Computed values

Formula & Case & Functional & Remark & Result \\
\hline
dissociation of adsorbed Rh(cod)(Cp) into adsorbed Rh(cyclo[CCHCHCHCH])(cod) and adsorbed H on Rh(100) & cod: 1,5-cyclooctadiene & optB88-vdW//rev-vdW-DF2 & the same calculation in rev-vdW-DF2 missed its lab check & activation barrier from the adsorbed reactant 0.80 eV; energy of the transition state relative to the gas-phase reactant -1.16 eV \\
the reaction HfH(NH2)CpCl2* → Hf(NH2)CpCl2* + H* on Hf/N-terminated HfN(100) & - & optB88-vdW//rev-vdW-DF2 & the same calculation in rev-vdW-DF2 missed its lab check & activation barrier from the adsorbed reactant 0.91 eV \\
dissociation of Co(CO)₄* into Co(CO)₃* and CO* on the Si-terminated CoSi₂(111) slab precovered by CH₃ at 5.4 per nm² & simulation cell of 1.12 nm² in the surface plane & rev-vdW-DF2 & this method missed its lab check on clean surfaces' barriers; the surface itself rearranges; only an estimate, as no saddle converged & activation barrier from the adsorbed reactant 0.34 eV \\
SiH₄* dissociation into SiH₃* and H* on the Si-terminated (112) surface of tetragonal MoSi₂ with 6.5 preadsorbed Br atoms per nm² & simulation cell of 1.24 nm² in the surface plane & r2SCAN+rVV10//rev-vdW-DF2 & the same calculation in rev-vdW-DF2 missed its lab check on clean surfaces' barriers; the surface itself rearranges; the layer has a lower arrangement that the search missed; the layer rearranges into a higher form than its reference, and a lower one may exist & activation barrier from the adsorbed reactant 0.51 eV \\
reaction Ti(N(CH3)2)2Cl2* → Ti(N(CH3)2)2Cl* + Cl* on Al-terminated Al3Ti(110) precovered with 7.1 CH3 per nm² & simulation cell of 1.4 nm² in the surface plane & optB88-vdW//rev-vdW-DF2 & the same calculation in rev-vdW-DF2 missed its lab check on clean surfaces' barriers; an adsorbed state may be short-lived; the layer has a lower arrangement that the search missed; the layer rearranges into a higher form than its reference, and a lower one may exist; the search may have missed a lower arrangement of the layer; the layer is metastable; only an estimate, as no saddle converged & activation barrier from the adsorbed reactant 0.76 eV \\
elementary step CH₃NH₂* → CH₃NH* + H* on the Al/Cu-terminated θ-CuAl₂(101) surface & - & optB88-vdW//rev-vdW-DF2 & the same calculation in rev-vdW-DF2 missed its lab check & activation barrier from the adsorbed reactant 0.99 eV; energy of the transition state relative to the gas-phase reactant -0.07 eV \\
the reaction SiI2OCH(CH3)2* → SiIOCH(CH3)2* + I* on Si/Ti-terminated C54-TiSi2(131) (axes a < b < c) & - & RPBE//rev-vdW-DF2 & - & activation barrier from the adsorbed reactant 0.01 eV \\
the reaction HCOOH* → CHOH* + O* on Ru(0001) precovered with 9.8 O per nm² & 1.02 nm² cell & RPBE//rev-vdW-DF2 & the barrier may be too high, as the path starts above the reactants' lowest state & activation barrier from the adsorbed reactant 1.67 eV; reverse activation barrier from the separately adsorbed products 0.84 eV; energy of the transition state relative to the gas-phase reactant 1.56 eV; energy of the transition state less that on the clean surface, both relative to the gas 0.84 eV \\
Mo(C₆H₆)(CO)₃* → Mo(CO)₃* + C₆H₆* on NH/Mo(110) (NH precoverage = 9.1 nm⁻²) & simulation cell of 1.75 nm² in the surface plane & RPBE//rev-vdW-DF2 & the layer rearranges into a lower form than its reference; counts from the reactant's rearranged layer; the top may be too high, as its layer is in a higher form than the reactant's; only an estimate, as no saddle converged & activation barrier from the adsorbed reactant 1.80 eV \\
decomposition of AlCl₃* to AlCl₂* + Cl* over aluminum-terminated Al₃Ta(110) with preadsorbed iodine (5.7 atoms/nm²) & simulation cell of 1.4 nm² in the surface plane & RPBE//rev-vdW-DF2 & - & activation barrier from the adsorbed reactant 0.90 eV \\
SiH₂I₂(ads) → SiHI₂(ads) + H(ads) on Me-amd-precovered (3.2 nm⁻²) Co/Si-terminated CoSi(100) & 1.56 nm² cell, Me-amd: N,N'-dimethylacetamidinate & RPBE//rev-vdW-DF2 & it may split as it lands; the layer has a lower arrangement that the search missed; the barrier may be too low, as DFT didn't follow the whole path; the reactant is unbound in this method, so this means little & activation barrier from the adsorbed reactant 2.13 eV \\
O loss from adsorbed N₂O to give N₂* and O* on Ir(111) after preadsorption of 1.9 C5H5 per nm² & simulation cell of 1.61 nm² in the surface plane & optB88-vdW//rev-vdW-DF2 & the same calculation in rev-vdW-DF2 missed its lab check on clean surfaces' barriers; the layer rearranges into a lower form than its reference; the layer has a lower arrangement that the search missed; counts from the reactant's rearranged layer; the top may be too high, as its layer is in a higher form than the reactant's & activation barrier from the adsorbed reactant 0.09 eV \\
reaction Al(dmap)(CH3)2* → Al(CH3)2* + dmap* on Ni(111) & dmap: 1-dimethylamino-2-propoxide & rev-vdW-DF2 & this method missed its lab check; a pose with a barely broken bond is lower; only an estimate, as no saddle converged; further bonds break past the saddle & activation barrier from the adsorbed reactant 1.09 eV \\
the reaction SiH2I2* → SiH2I* + I* on Ni-terminated δ-Ni2Si(100) (axes b < a < c) precovered with 13.4 Si per nm² & 1.05 nm² cell & r2SCAN+rVV10//rev-vdW-DF2 & the same calculation in rev-vdW-DF2 missed its lab check on clean surfaces' barriers; the surface itself rearranges; the saddle is mainly another motion than the bond's breaking & activation barrier from the adsorbed reactant 0.24 eV; reverse activation barrier from the separately adsorbed products 2.31 eV; energy of the transition state relative to the gas-phase reactant -0.40 eV \\
surface reaction Si₂H₆* → SiH₃SiH₂* + H* on CsCl-type RuSi (110), Ru/Si-terminated, carrying 7.2 Cl per nm² beforehand & simulation cell of 0.97 nm² in the surface plane & rev-vdW-DF2 & this method missed its lab check on clean surfaces' barriers; the surface itself rearranges; the layer rearranges into a higher form than its reference, and a lower one may exist & activation barrier from the adsorbed reactant 0.83 eV; energy of the transition state less that on the clean surface, both relative to the gas 1.34 eV \\
the reaction SiH3N(CH3)2* → N(CH3)2* + SiH3* on Si-terminated Mo3Si(110) precovered with 3.0 CO per nm² & 1.35 nm² cell & optB88-vdW//rev-vdW-DF2 & the same calculation in rev-vdW-DF2 missed its lab check on clean surfaces' barriers & activation barrier from the adsorbed reactant 1.49 eV; energy of the transition state relative to the gas-phase reactant -0.66 eV; energy of the transition state less that on the clean surface, both relative to the gas -0.09 eV \\
reaction Al(C2H5)2(EtCp)* → Al(C2H5)(EtCp)* + C2H5* on Al/Ir-terminated IrAl(110) & - & RPBE//rev-vdW-DF2 & an adsorbate's ring lies on the surface, and has nearly left its metal & activation barrier from the adsorbed reactant 0.47 eV \\
reaction Ti(N(CH3)2)2Cl2* → Ti(N(CH3)2)Cl2* + N(CH3)2* on Al-terminated γ-TiAl(110) precovered with 3.7 CH3CH(CH2)CH3 per nm² & simulation cell of 1.37 nm² in the surface plane & RPBE//rev-vdW-DF2 & the surface itself rearranges; the layer rearranges into a higher form than its reference, and a lower one may exist; may include a further rebuilding of the surface; the reactant is unbound in this method, so this means little & activation barrier from the adsorbed reactant 4.79 eV \\
reaction Ru(acac)3* → Ru(acac)2* + acac* on Al/Ru-terminated RuAl(110) & acac: acetylacetonate & rev-vdW-DF2 & this method missed its lab check & activation barrier from the adsorbed reactant 0.38 eV; energy of the transition state relative to the gas-phase reactant -3.61 eV \\
the reaction Hacac* → acac* + H* on Al/Cu-terminated η2-CuAl(001) (axes b < c < a) & Hacac: acetylacetone (enol), acac: acetylacetonate & optB88-vdW//rev-vdW-DF2 & the same calculation in rev-vdW-DF2 missed its lab check; the surface itself rearranges & activation barrier from the adsorbed reactant 0.75 eV; energy of the transition state relative to the gas-phase reactant -1.86 eV \\
the reaction Ni(CH2CHCH2)(Cp)* → Ni(CH2CHCH2)* + (Cp)* on Si-terminated NiSi2(111) precovered with 15.6 Ni per nm² & 1.15 nm² cell & optB88-vdW//rev-vdW-DF2 & the same calculation in rev-vdW-DF2 missed its lab check on clean surfaces' barriers; close to its periodic image, so may depend on the cell's size & activation barrier from the adsorbed reactant 0.06 eV; energy of the transition state relative to the gas-phase reactant -2.24 eV \\
splitting of H₂* into 2 H* on NiAl(110) terminated by both Al and Ni, with CH₃ precoverage of 8.5 per nm² & simulation cell of 0.94 nm² in the surface plane & rev-vdW-DF2 & this method missed its lab check on clean surfaces' barriers; DFT didn't follow the whole path & activation barrier from the adsorbed reactant 0.90 eV; reverse activation barrier from the separately adsorbed products 1.24 eV; energy of the transition state relative to the gas-phase reactant 0.84 eV \\
*H₂O → *OH + *H on Ni₂Al₃(101̄1) (Al-terminated) & - & r2SCAN+rVV10//rev-vdW-DF2 & the same calculation in rev-vdW-DF2 missed its lab check & activation barrier from the adsorbed reactant 0.36 eV; energy of the transition state relative to the gas-phase reactant -0.49 eV \\
reaction Ni(CH3N(CH3)CH2C(CH3)O)* → Ni* + CH3N(CH3)CH2C(CH3)O* on Ni/Si-terminated NiSi(010) (axes b < a < c) & - & rev-vdW-DF2 & this method missed its lab check; the barrier may be too low, as DFT didn't follow the whole path & activation barrier from the adsorbed reactant 0.67 eV \\